Simulation summary

With r2SCAN ΔSCF, we obtain for an In atom (with a share of the trapped electrons; neighbours O at 2.12, 2.23, 2.28 and 2.43 Å; nearest metal Ga at 2.96 Å; 1.72 Å from the defect) at an O vacancy (charge 0; the missing O was bonded to 2 In and 1 Ga; nearest metals In at 1.7 Å, Ga at 1.9 Å, In at 2.4 Å, In at 3.4 Å and In at 3.4 Å) in amorphous In-Ga-O with In:Ga = 2:1 (remark: not checked against measurements; a learned potential made the glass; it may ionize in a larger cell) a core-electron binding energy shift ΔCEBE of In 3d from the In mean in the defect-free film of -0.64 eV. Calculations on an In atom (neighbours O at 2.04, 2.04, 2.05 and 2.12 Å; nearest metal In at 3.21 Å) in amorphous In2O3 (defect-free, quenched sample 7) with LAK ΔSCF on r2SCAN geometries (remark: not checked against measurements; a learned potential made the glass) yield a core-electron binding energy shift ΔCEBE of In 3d from the In mean in the defect-free film of 0.32 eV. With r2SCAN ΔSCF, we obtain for an In atom (with a share of the trapped electrons; neighbours O at 2.07, 2.21, 2.34 and 2.47 Å; nearest metal In at 2.72 Å; 2.84 Å from the defect) at interstitial H (charge -1; as a hydroxyl; nearest metals Ga at 2.3 Å, Zn at 2.6 Å, Ga at 2.6 Å, In at 2.8 Å and In at 2.8 Å) in amorphous mixed oxide of indium, gallium and zinc in the atomic proportions 2:1:3 (remark: not checked against measurements; a learned potential made the glass; metals trap two of the electrons, and in HSE06 such forms are almost never as stable as charge +1; includes a lasting rearrangement of the glass; without the cell's charged background, about 0.2 eV higher per unit of positive charge) a core-electron binding energy shift ΔCEBE of In 3d from the In mean in the defect-free film of -0.18 eV.